Calculations on (100) cleavage through a layer of substitutional Pd on Mo sites in Mo (No. 229) (2.52 Pd per nm² or 1 per 4 primitive cells of the plane, neutral cell, cut between atomic planes 1.58 Å apart) with PBEsol on rescaled r2SCAN geometries (remark: not checked against measurements; may be of another magnetic state) yield a rigid ΔW_sep per Pd atom (doped minus pure crystal) of -2.35 eV, an ideal cleavage strength (rigid separation, estimated at the opening where the r2SCAN stress peaks) of 37.3 GPa and an estimated change in peak cohesive stress (σ_max − σ_max,pure)/σ_max,pure at the r2SCAN peak-traction opening of -11.5 %.